Calculated properties

Ta6GeBi (#129) by r2SCAN => ΔHf -0.1 eV/atom
Cu3AsP (#107) by r2SCAN+rVV10 => calculated density 6.60 g/cm3, energy relative to competing phases 109 meV per atom, cohesive energy 3.76 eV/atom, N(EF) 0.32 per eV per atom